Task: estimate the r2SCAN+rVV10 result for the cadmium silicon diphosphide(102) surface (I4̄2d, tetragonal).
Answer: surface energy 0.97 J/m²